Simulation summary

- rutile GeO$_{2}$, 3 GPa: DFT (PBEsol) theoretical electronic band gap 1.71 eV [measured: GeO2 (rutile, P42/mnm) at ambient pressure: band gap 4.68 eV]
- orthorhombic HfSnO$_{4}$ (Cmmm): LAK theoretical electronic band gap 3.38 eV
- Mg2PBr (R3m): GW (G0W0@PBE) theoretical electronic band gap 1.37 eV
- Ce$_{2}$TeI$_{2}$, two-dimensional crystal, at the lattice parameters of La$_{2}$TeI$_{2}$: revPBE theoretical electronic band gap 0.00 eV
- β-tridymite SiO2 (P63/mmc), +1.2% uniaxial strain along [11-20]: PBE0@PBE theoretical electronic band gap 7.96 eV [measured: unstrained SiO2 (amorphous, fused silica): band gap 9.0 eV (298 K)]
- RbYOSe (Pmm2): DFT (PBE) theoretical electronic band gap 0.87 eV
- monoclinic CdSn$_{2}$GeO$_{4}$ (Cm), 3 GPa: HSE06@PBE theoretical electronic band gap 1.27 eV
- rhombohedral SiGe (R3m): DFT (PBEsol) theoretical electronic band gap 0.38 eV [measured: Si0.5Ge0.5 (alloy, amorphous): optical gap 1.45 eV (film, hydrogenated a-Si,Ge:H, about 50 at.% Ge, glow discharge, Tauc plot)]
- NaAgTe (P4/nmm): r²SCANh theoretical electronic band gap 1.45 eV
- Ba3WO6 (R-3): rSCAN theoretical electronic band gap 3.37 eV
- CdTeMoO6, sheet: PBE0@PBE theoretical electronic band gap 5.39 eV
- AuPdAl4 (Cccm): DFT (PBE) theoretical electronic band gap 0.00 eV
- Li2NiH4 (I4/mmm), on the lattice of Li2PdH4: DFT (PBEsol) theoretical electronic band gap 0.49 eV
- tetragonal CuZn$_{2}$GaS$_{4}$ (I$\bar{4}$2m), uniaxially strained by +1% along [001]: HSE06+D3(BJ) theoretical electronic band gap 2.68 eV
- hexagonal KSr$_{2}$AsCl$_{2}$ (P$\bar{6}$m2): HSE06 hybrid DFT theoretical electronic band gap 1.08 eV
- trigonal YbMg$_{2}$Sb$_{2}$ (P$\bar{3}$m1), under biaxial strain of +0.75% in the (0001) plane: HSE06 hybrid DFT (remark: 4f levels left out) theoretical electronic band gap 1.08 eV